First-principles data

Ga4TeSe2S (P3m1), P3m1 order with 12% unlike pairs by SevenNet-0+D3(BJ) (machine-learned potential) → ΔE relative to the P3m1 ordered structure (0% unlike pairs) 1.871 meV atom⁻¹
Hf<sub>4</sub>C<sub>3</sub>N (Pm-3m), +1.6% biaxial strain in the (001) plane by CHGNet 0.3.0 (machine-learned potential) → average volume per atom 12.5 A^3/atom